Simulation summary

compound & space group & system & functional & lowest Γ-point optical phonon frequency (PBEsol, negative if imaginary) [1/cm] & highest Γ-point phonon frequency without LO-TO splitting (PBEsol) [1/cm] & min ω$_{ph}$(q) over cell-doubling q (PBEsol, < 0 if imaginary) [1/cm] & PBEsol minimum phonon frequency ω$_{min}$ (negative if imaginary, otherwise set to 0) [1/cm] & upper edge of the PBEsol phonon spectrum [1/cm] & ⟨ω$_{ph}$⟩ from PBEsol [1/cm] \\
\hline
ZrPtSn & Pnma, orthorhombic & element: Sn & PBEsol, harmonic & 45 & 225 & 36 & 0 & 229 & 137 \\